h-boron nitride (space group P6_3/mmc, no. 194), carbon-for-nitrogen substitution next to a carbon-for-nitrogen substitution, at the measured lattice, charge +1, spin 1/2, about C2v symmetry, nucleus: B with 2 N at 1.42 to 1.43 Å and 1 C at 1.52 Å, 1.52 Å from the atom with the most spin, mean of 2 alike by HSE06 -> ¹¹B quadrupolar coupling constant CQ 4.07 MHz, asymmetry parameter η 0.09, net unpaired spin inside the atomic Voronoi polyhedron 0.015 electrons, local s-channel spin population (PAW-sphere projection) -0.001 electrons, p-orbital spin population in the atom's PAW sphere 0.002 electrons